Calculated properties

We ran DFT-LDA on SrCdSn2O6 [R3] and found that its hole eff. mass (directional harmonic avg.) is 1.972 m0 and its largest normal-mode wavenumber at the simulation cell's Brillouin-zone center is 630.4 1/cm. When LiTlSSe [Cc] is calculated with r2SCAN meta-GGA, the hole eff. mass (directional harmonic avg.) is 0.458 m0. When KLaIn2Br6 [R3] is calculated with DFT (PBEsol), the hole eff. mass (directional harmonic avg.) is 1.262 m0, the polycrystalline shear modulus in the Voigt-Reuss-Hill approximation is 2.80 GPa, the Hill-averaged Young's modulus is 7.83 GPa, the stiffness matrix element C11 is 21.11 GPa, the stiffness matrix element C12 is 16.96 GPa and the stiffness matrix element C13 is 10.46 GPa. When In3P2As [Imm2] is calculated with TM, the hole eff. mass (directional harmonic avg.) is 0.115 m0. When Ca2Y2AgAuTe6 [Amm2] is calculated with r2SCAN+D3(BJ)-ATM, the hole eff. mass (directional harmonic avg.) is 0.399 m0 and the largest normal-mode wavenumber at the simulation cell's Brillouin-zone center is 181.6 1/cm. We ran r2SCAN meta-GGA on KNaTa2O6 [Fm-3m] (remark: doubtful) and found that its hole eff. mass (directional harmonic avg.) is 1.528 m0. We ran HSE06 hybrid DFT on Mg2PbSnTe4 [P2/m] (remark: doubtful: the gap is so narrow that the bands may be inverted) and found that its hole eff. mass (directional harmonic avg.) is 0.275 m0. When I3F [Cmc2_1] is calculated with r2SCAN+D4, the hole eff. mass (directional harmonic avg.) is 1.736 m0. When BeZn3TeS3 [Cm] is calculated with r2SCAN meta-GGA, the hole eff. mass (directional harmonic avg.) is 0.392 m0, the largest normal-mode wavenumber at the simulation cell's Brillouin-zone center is 500.9 1/cm and the enthalpy of mixing ΔH_mix from the I-42m end members BeZn3Te4 and BeZn3S4 is 47.41 meV atom⁻¹. We ran DFT-LDA on Ac4N2O2BrCl [Cm] and found that its hole eff. mass (directional harmonic avg.) is 3.071 m0. When LaBrI2 [P2_1/m] is calculated with SCAN+rVV10 (remark: doubtful), the hole eff. mass (directional harmonic avg.) is 0.732 m0. We ran DFT-LDA on CsZnInF6 [P312] (remark: doubtful) and found that its hole eff. mass (directional harmonic avg.) is 5.268 m0. We ran DFT (PBEsol) on RbNa4AuP2 [R-3m] and found that its hole eff. mass (directional harmonic avg.) is 0.525 m0, its polycrystalline shear modulus in the Voigt-Reuss-Hill approximation is 10.85 GPa, its Hill-averaged Young's modulus is 27.81 GPa, its stiffness matrix element C11 is 52.36 GPa and its stiffness matrix element C12 is 23.11 GPa. When YSc2Al2N5 [Cm] is calculated with MVS, the hole eff. mass (directional harmonic avg.) is 0.462 m0. When Rb2AgSb [Cmcm] is calculated with DFT (PBEsol) (remark: doubtful), the hole eff. mass (directional harmonic avg.) is 2.315 m0. When Na2HgSiSSe3 [Cm] is calculated with mBJ, the hole eff. mass (directional harmonic avg.) is 1.137 m0. We ran r2SCAN+D3(BJ)-ATM on MgLu2O4 [Imma] (remark: doubtful) and found that its hole eff. mass (directional harmonic avg.) is 1.720 m0. We ran r2SCAN meta-GGA on Pb6S2Te3Se [Cm] (remark: doubtful) and found that its hole eff. mass (directional harmonic avg.) is 0.151 m0. When KPbIrH6 [F-43m] is calculated with DFT (PBEsol) (remark: doubtful), the hole eff. mass (directional harmonic avg.) is 1.159 m0. We ran TASK on In4AlPAs4 [I-4m2] and found that its hole eff. mass (directional harmonic avg.) is 0.173 m0. When SrCu2O4 [Pmna] is calculated with r2SCAN meta-GGA (remark: doubtful: two programs disagree under PBEsol), the hole eff. mass (directional harmonic avg.) is 2.046 m0. When SrSnSO6 [P312] is calculated with r2SCAN meta-GGA (remark: doubtful), the hole eff. mass (directional harmonic avg.) is 4.584 m0. We ran DFT (PBEsol) on cubic perovskite BaSiO3 (remark: doubtful) and found that its hole eff. mass (directional harmonic avg.) is 0.891 m0. When Rb5NaO2Te [P4/mmm] is calculated with HISS, the hole eff. mass (directional harmonic avg.) is 2.172 m0, the polycrystalline shear modulus in the Voigt-Reuss-Hill approximation is 7.40 GPa, the Hill-averaged Young's modulus is 19.73 GPa, the stiffness matrix element C11 is 34.50 GPa, the stiffness matrix element C12 is 8.99 GPa and the stiffness matrix element C13 is 15.53 GPa.